Formula; System; Method; Remark; Mean energy of the Si p level in the valence band (above the valence band edge) [eV]; Bottom of the Si p level in the valence band (above the valence band edge) [eV]; Top of the Si p level in the valence band (above the valence band edge) [eV]; Filling of the Si p level in the valence band [%]; Share on Si of the Si p level in the valence band [%]
AlP (F-43m) with Si on 6.25% of the P sites (1.5×10²¹ cm⁻³); periodic array of neutral dopants, at the undoped r2SCAN lattice, no spin-orbit coupling; r2SCAN; "not checked against measurements; its carriers are neither clearly free nor bound; the valence band edge is ill-defined"; -0.12; -0.27; -0.03; 100; 28